Al3 As5 Ga3 P1 (P1, #1), S on the As site (SAs) (site 2 of 5), on 1 of 10 sublattice sites
functional: HSE
computed maximum gap around the Fermi energy: 1.636 eV
computed energy separation between the highest filled and lowest empty states: 0.000 eV

La1 Na2 Te4 Y1 (P2/m, #10)
functional: optB88-vdW
remark: doubtful: it includes the strain energy of another functional's geometry
ΔH<sub>f</sub>: -1.5 eV per atom

Ca1 O4 Pu1 (R-3m, #166)
functional: r²SCAN
magnetic moment per atom: 0.3 Bohr magnetons per atom

Mg5 Sc4 (I4/mmm, #139), neutral Sc antisite on the Mg site (ScMg) (next to 8 Mg and 4 Sc), cell size N<sub>atoms</sub> = 27
functional: GGA-PBEsol
remark: doubtful: the average over energy may be far from the value at the Fermi level itself, and can even change the other way
mean density of states in a window of roughly ±0.4 eV centred on E<sub>F</sub>: 1.119 states/eV per atom